crystal, symmetry, system, method, remark, result, measured
bromellite (beryllium oxide), -, carbon dopant on a beryllium site, r2SCAN with HSE06 band edges, an unsure finite-size correction; the host's gap may be too narrow, triple acceptor level (2−/3−) above E_v 7.16 eV; triple acceptor level (2−/3−) below E_c 2.41 eV; transition level (3−/4−) above E_v 8.01 eV; transition level (3−/4−) below E_c 1.55 eV, -
zinc oxide (ZnO), -, "potassium dopant on a zinc site, lowest formation energy configuration for each q", DD-r2SCAN, not checked against measurements, "acceptor level (0/1−) above E_v 0.86 eV; pressure dependence of the (0/-1) level above E_V, d(E_T − E_V)/dP -15 meV/GPa; pressure coefficient of the energy separation from the (0/-1) level up to the CBM 31 meV/GPa", -
β-silicon nitride, -, "yttrium dopant on a silicon site, lowest formation energy configuration for each q", r²SCAN, one charge would lose its carrier to a band; not checked against measurements, "donor level (1+/0) above E_v -0.03 eV; pressure dependence of the (+1/0) level above E_V, d(E_T − E_V)/dP 59 meV/GPa; pressure coefficient of the energy separation from the (+1/0) level up to the CBM -44 meV/GPa", -
S on Ge's site in free-standing monolayer GeS (puckered), -, -, r2SCAN+rVV10, an unsure charge correction; such values missed their lab check, double donor level (2+/1+) above E_v -0.37 eV; double donor level (2+/1+) below E_c 2.35 eV; ε(+2/+1) − E_vac -5.70 eV, -
P adatom on free-standing monolayer 2H-MoTe2, -, -, r2SCAN+rVV10 + spin-orbit coupling, such values missed their lab check, acceptor level (0/1−) above E_v 0.96 eV; acceptor level (0/1−) below E_c 0.08 eV; ε(0/-1) − E_vac -3.99 eV, -
alpha-quartz silica, -, chromium interstitial, HSE, a lower state may be missing; less sure for a partly filled d or f shell; the host's gap may be too narrow; this method missed its lab check, double donor level (2+/1+) above E_v 3.90 eV; double donor level (2+/1+) below E_c 3.93 eV; donor level (1+/0) above E_v 6.04 eV; donor level (1+/0) below E_c 1.78 eV, -
ordered Hf0.5Zr0.5O2, "Pc, monoclinic", "vacancy on the zirconium sublattice, N↑ − N↓ equivalent to 0 μB at q = -2 and 1 μB at q = -3, higher-lying local minimum at q = -2", HSE, one charge is never the lowest (negative U), triple acceptor level (2−/3−) above E_v 1.73 eV; triple acceptor level (2−/3−) below E_c 3.89 eV, -
3C-silicon carbide, "F-43m, cubic", "vacancy on the carbon sublattice, lowest formation energy configuration for each q", r²SCAN, not checked against measurements, "double donor level (2+/1+) above E_v 1.29 eV; pressure dependence of the (+2/+1) level above E_V, d(E_T − E_V)/dP -6 meV/GPa; pressure coefficient of the energy separation from the (+2/+1) level up to the CBM 3 meV/GPa", -
α-aluminium fluoride, "R-3c, rhombohedral", iron dopant on an aluminum site, HSE, less sure for a partly filled d or f shell; the host's gap may be too narrow; this method missed its lab check, acceptor level (0/1−) above E_v 6.52 eV; acceptor level (0/1−) below E_c 4.02 eV, -
BN, F-43m, interstitial As, G₀W₀@r2SCAN + r2SCAN relaxation energies, a lower state may be missing; not converged with the cell's size; the host's gap may be too narrow; the guest may have taken a host atom's site; a doubtful quasiparticle; not checked against measurements, acceptor level (0/1−) above E_v 3.56 eV, -
an adatom of H on free-standing monolayer WSe2 (2H) under 4% biaxial tension, -, -, rev-vdW-DF2, depends on the cell's size; the same atoms are lower as another defect; such values missed their lab check, donor level (1+/0) above E_v 0.60 eV; donor level (1+/0) below E_c 0.49 eV; ε(+1/0) − E_vac -4.82 eV; acceptor level (0/1−) above E_v 1.26 eV; acceptor level (0/1−) below E_c -0.17 eV; ε(0/-1) − E_vac -4.16 eV, -
Nb on Mo's site beside O on S's site in free-standing monolayer 2H-MoS2, -, -, dielectric-dependent range-separated hybrid r2SCAN, such values missed their lab check, acceptor level (0/1−) above E_v 1.07 eV; acceptor level (0/1−) below E_c 1.68 eV; ε(0/-1) − E_vac -5.59 eV, -
anatase titanium dioxide, "I41/amd, tetragonal", ruthenium dopant on a titanium site, r2SCAN with HSE06 band edges, less sure for a partly filled d or f shell; a charge may not be stable; the host's gap is unsure, triple donor level (3+/2+) above E_v 0.98 eV; triple donor level (3+/2+) below E_c 2.66 eV; double donor level (2+/1+) above E_v 1.09 eV; double donor level (2+/1+) below E_c 2.54 eV; double acceptor level (1−/2−) above E_v 3.36 eV; double acceptor level (1−/2−) below E_c 0.27 eV, -
indium antimonide (InSb), -, hydrogen interstitial, HSE06 + a hydrogenic model with r2SCAN's band mass, "an unsure finite-size correction; spin-orbit coupling matters here, and is left out; this method missed its lab check", donor level (1+/0) above E_v 0.36 eV; donor level (1+/0) below E_c 0.00 eV, -
IGZO (InGaZnO4), "P2/m, monoclinic", "iridium dopant on a gallium site, ordered cations, spin moment of 1 μB in the +3 charge state and 0 μB in the +2 charge state", DD-r2SCAN, -, triple donor level (3+/2+) above E_v 0.52 eV; triple donor level (3+/2+) below E_c 3.56 eV, -
cubic diamond (carbon), -, tungsten interstitial, r2SCAN with HSE06 band edges, "a lower state may be missing; not converged with the cell's size; spin-orbit coupling matters here, and is left out; less sure for a partly filled d or f shell; a charge may not be stable; an unsure finite-size correction; the host's gap may be too narrow", double donor level (2+/1+) above E_v 0.02 eV; double donor level (2+/1+) below E_c 5.28 eV, -
zinc-blende GaP, F-43m, Sn on P's site, HSE, not checked against measurements, donor level (1+/0) above E_v 0.27 eV; donor level (1+/0) below E_c 1.99 eV; acceptor level (0/1−) above E_v 0.70 eV; acceptor level (0/1−) below E_c 1.56 eV, "GaP (F-43m): defect level below the conduction band = 65.5 meV (for Sn, donor), defect level below the conduction band = 0.072 eV (for Sn, donor)"
zinc-blende aluminum phosphide, -, tungsten interstitial, HSE, "a lower state may be missing; spin-orbit coupling matters here, and is left out; less sure for a partly filled d or f shell; a charge may not be stable; this method missed its lab check", triple donor level (3+/2+) above E_v 0.14 eV; triple donor level (3+/2+) below E_c 2.15 eV, -
zinc-blende CdTe, F-43m, Sn on Te's site, r2SCAN+rVV10 with HSE06 band edges + a polaron self-interaction correction, "spin-orbit coupling matters here, and is left out; may be too deep; a charge may not be stable", double acceptor level (1−/2−) above E_v 1.50 eV; double acceptor level (1−/2−) below E_c 0.07 eV, -
vacancy–substitutional complex V_S–Ti_W in a freestanding 2H-WS2 sheet, -, -, r2SCAN+rVV10 + spin-orbit coupling, such values missed their lab check, acceptor level (0/1−) above E_v 0.52 eV; acceptor level (0/1−) below E_c 1.20 eV; ε(0/-1) − E_vac -5.21 eV; double acceptor level (1−/2−) above E_v 1.57 eV; double acceptor level (1−/2−) below E_c 0.14 eV; ε(-1/-2) − E_vac -4.15 eV, -
aluminum nitride (AlN), -, platinum interstitial, DD-RSH-CAM, "a lower state may be missing; not converged with the cell's size; spin-orbit coupling matters here, and is left out; less sure for a partly filled d or f shell; this method missed its lab check", transition level (0/2−) above E_v 5.89 eV; transition level (0/2−) below E_c 0.51 eV, -
cubic scandia, -, "germanium dopant on a scandium site, substitutional site 8a, coordination number 6 with O ligands, mean bond length at the site 2.12 Å", DD-RSH-CAM, the host's gap may be too wide; this method missed its lab check, transition level (1+/1−) above E_v 5.21 eV; transition level (1+/1−) below E_c 2.06 eV, -
ferroelectric LiTaO3, R3c, interstitial W, DD-RSH-CAM, "a lower state may be missing; spin-orbit coupling matters here, and is left out; less sure for a partly filled d or f shell; the guest may have taken a host atom's site; this method missed its lab check", double donor level (2+/1+) above E_v 5.37 eV; double donor level (2+/1+) below E_c 1.26 eV, -
rhombohedral lithium niobate, "R3c, rhombohedral", arsenic dopant on an oxygen site, G₀W₀@r2SCAN + r2SCAN relaxation energies, the host's gap is unsure; not converged with the cell's size; not checked against measurements, transition level (1+/1−) above E_v 3.95 eV, -
baddeleyite (zirconium dioxide), -, "vacancy on the oxygen sublattice complexed with a silicon dopant on a zirconium site, lowest formation energy configuration for each q", HSE, not checked against measurements, "acceptor level (0/1−) above E_v 4.54 eV; pressure dependence of the (0/-1) level above E_V, d(E_T − E_V)/dP 1 meV/GPa; pressure coefficient of the energy separation from the (0/-1) level up to the CBM -5 meV/GPa", -
P on S's site in free-standing monolayer GaS, -, -, rev-vdW-DF2, such values missed their lab check, donor level (1+/0) above E_v -0.09 eV; donor level (1+/0) below E_c 2.52 eV; ε(+1/0) − E_vac -6.54 eV; acceptor level (0/1−) above E_v 0.95 eV; acceptor level (0/1−) below E_c 1.48 eV; ε(0/-1) − E_vac -5.49 eV, -
CuAu-ordered Ga0.5Al0.5As, -, "sodium interstitial, alloy with ordered site occupancies", HSE06 + a hydrogenic model with r2SCAN's band mass, a lower state may be missing; this method missed its lab check, donor level (1+/0) above E_v 1.83 eV; donor level (1+/0) below E_c 0.02 eV, -
Cu atom inserted into amorphous La2Hf2O7, -, "ground-state site in each structural model, averaged over models", DD-PBE0 on r2SCAN geometries, not checked against measurements; a learned potential made the glass, double donor level (2+/1+) above E_v 2.21 eV; transition level (1+/1−) above E_v 4.13 eV, -
silicon (Si), -, "nickel interstitial complexed with substitutional zinc, spin magnetic moments of 2 and 1 μB in charge states 0 and -1, respectively", r²SCAN, the spin is unsure; this method missed its lab check, acceptor level (0/1−) above E_v 0.53 eV; acceptor level (0/1−) below E_c 0.25 eV, -
monoclinic hafnia, "P21/c, monoclinic", "iridium dopant on a hafnium site, N↑ − N↓ equivalent to 1 μB at q = -4 and 0 μB at q = -5, higher-lying local minimum at q = -4", HSE, it has rearranged away from the named sites; one charge is never the lowest (negative U), transition level (4−/5−) above E_v 4.50 eV; transition level (4−/5−) below E_c 1.22 eV, -
YAl3N4, "Cm, monoclinic", "copper dopant on an yttrium site, alloy with ordered site occupancies", HSE, not converged with the cell's size; less sure for a partly filled d or f shell; the host's gap may be too narrow; this method missed its lab check, transition level (4+/2+) above E_v 0.73 eV; transition level (4+/2+) below E_c 3.01 eV, -
ordered Ga0.125Al0.875N, "Cm, monoclinic", "hafnium dopant on an aluminum site, ordered alloy, Wyckoff position 4b, coordinated by 4 N at an average distance of 1.89 Å", HSE, "spin-orbit coupling matters here, and is left out; less sure for a partly filled d or f shell; a lower state may be missing; the host's gap may be too narrow; this method missed its lab check", donor level (1+/0) above E_v 4.75 eV; donor level (1+/0) below E_c 0.48 eV, -